First-principles data

TlNbOBr4 (space group C2) was studied in r²SCAN + spin-orbit coupling, where its undoped thermopower S at 600 K with relaxation time inversely proportional to the DOS equals 670 μV/K and its undoped thermopower S at 900 K with relaxation time inversely proportional to the DOS equals 399 μV/K.
Cu2InAlS4 (space group I-4) was studied in r²SCAN + spin-orbit coupling (remark: The undoped crystal's own electrons and holes change the coefficient by 10 μV/K or more up to 10¹⁸ per cm³ at 900 K, and the second set's often at heavier doping and lower temperature too. Those values hang on the gap, and on giving electrons and holes the same relaxation time. r2SCAN usually makes a gap too narrow. HSE06 gives these bands a gap of 2.06 eV), where its undoped thermopower S at 900 K with relaxation time inversely proportional to the DOS equals -604 μV/K.
Cu2InGaTe2Se2 (space group C2) was studied in r²SCAN + spin-orbit coupling (remark: The undoped crystal's own electrons and holes change the coefficient by 10 μV/K or more up to 10¹⁹ per cm³ at 600 K and up to 10¹⁹ at 900 K, and the second set's often at heavier doping and lower temperature too. Those values, of which some even have their sign reversed, hang on the gap, and on giving electrons and holes the same relaxation time. r2SCAN usually makes a gap too narrow. HSE06 gives these bands a gap of 0.84 eV), where its undoped thermopower S at 300 K with relaxation time inversely proportional to the DOS equals -436 μV/K, its undoped thermopower S at 600 K with relaxation time inversely proportional to the DOS equals -209 μV/K and its undoped thermopower S at 900 K with relaxation time inversely proportional to the DOS equals -138 μV/K.
Within HSE06 + spin-orbit coupling, Si2BP (space group I-42d) is found to have an undoped thermopower S at 600 K with relaxation time inversely proportional to the DOS of -258 μV/K and an undoped thermopower S at 900 K with relaxation time inversely proportional to the DOS of -185 μV/K.